At the PBEsol level, PdPt3As8 in R-3 shows a DOS within ~0.4 eV of EF of 0.107 states/eV per atom and a mixing energy relative to PtAs2 and PdAs2 in the Pa-3 structure of 0.672 meV/atom. At the r2SCAN level, a manganese atom occupying a nickel lattice site in NiZnAl4 in I422 (1/4 substitution) shows a DOS within ~0.4 eV of EF of 0.378 states/eV per atom, a spin polarization P close to the Fermi level of -6.10 %, a net spin magnetization integrated over the cell of 2.387 μ_B and a largest atomic spin magnetic moment of 2.525 μ_B. According to PBEsol, Re2C in P6_3/mmc has a DOS within ~0.4 eV of EF of 0.254 states/eV per atom. According to PBEsol, a sulfur atom occupying a nitrogen lattice site (site 3 of 6) in HfZr4TiN6 in Cm (1/18 substitution) has a DOS within ~0.4 eV of EF of 0.313 states/eV per atom. At the PBEsol level, a fluorine atom occupying an oxygen lattice site (site 3 of 4) in a sheet of CuGaO2 (25% F-doped) shows a DOS within ~0.4 eV of EF of 0.283 states/eV per atom. At the vdW-DF-cx level, Nb4AlC3 in P6_3/mmc shows a DOS within ~0.4 eV of EF of 0.291 states/eV per atom. According to PBEsol, a neutral aluminum vacancy defect in CaAlAs in P3m1 (27-atom simulation cell) has a DOS within ~0.4 eV of EF of 0.177 states/eV per atom. According to SCAN, LaCo4Zn in P-6m2 has a DOS within ~0.4 eV of EF of 0.894 states/eV per atom, a spin polarization P close to the Fermi level of -62.83 % and a largest atomic spin magnetic moment of 1.593 μ_B. At the r2SCAN level, O substituting for N in TiTaCN in R3m (14.3% O) (remark: doubtful: the average over energy may be far from the value at the Fermi level itself, and can even change the other way) shows a DOS within ~0.4 eV of EF of 0.330 states/eV per atom. At the LDA level, HfVMo2 in P2/m shows a DOS within ~0.4 eV of EF of 1.024 states/eV per atom. According to LDA, a neutral copper vacancy defect (8-fold site) in Ag2Cu2Al in I4mm (25-atom simulation cell) has a DOS within ~0.4 eV of EF of 0.271 states/eV per atom. At the PBEsol level, RuNbO4 in Cmmm shows a DOS within ~0.4 eV of EF of 0.651 states/eV per atom, a spin polarization P close to the Fermi level of -7.77 % and a largest atomic spin magnetic moment of 0.132 μ_B. At the WC level, TiBiFe2O6 in R3 (remark: not the ground state; doubtful) shows a DOS within ~0.4 eV of EF of 0.447 states/eV per atom and a spin polarization P close to the Fermi level of -89.43 %. According to LDA, an iron atom occupying a platinum lattice site in Mg2PtSi in P6_3/mmc (1/8 substitution) has a DOS within ~0.4 eV of EF of 0.209 states/eV per atom. At the PBEsol level, a tin atom occupying an antimony lattice site in CuPt-type Ga2AsSb (1/7 substitution) shows a DOS within ~0.4 eV of EF of 0.126 states/eV per atom. At the revPBE level, tetragonal WSi2 in I4/mmm shows a DOS within ~0.4 eV of EF of 0.134 states/eV per atom.